DFT results

beta-Si3N4 (P63/m), Ir atom occupying a Si lattice site, charge -2, spin 1/2, about C1 symmetry, nucleus: Ir with 5 N at 2.01 to 2.43 Å, part of the defect and with the most spin by HSE06 (remark: transition-metal guests' couplings missed their lab check; the ground state is unsure; much of the isotropic part may be the PAW potential's error; the PAW potential made test molecules' isotropic parts too large; the orbital term is left out, and may be large; the isotropic part lacks core polarization; in a test radical the isotropic part was over 25% off the all-electron value) => isotropic ¹⁹³Ir hyperfine coupling a 6.99 MHz
rutile SnO2 (P42/mnm), Ir atom occupying a Sn lattice site, charge +1, spin 1, about D2h symmetry, nucleus: Ir with 6 O at 1.94 to 1.97 Å, part of the defect and with the most spin by HSE06 (remark: transition-metal guests' couplings missed their lab check; much of the isotropic part may be the PAW potential's error; the PAW potential made test molecules' isotropic parts too large; the orbital term is left out, and may be large; the isotropic part lacks core polarization; in a test radical the isotropic part was over 25% off the all-electron value) => isotropic ¹⁹³Ir hyperfine coupling a -81.0 MHz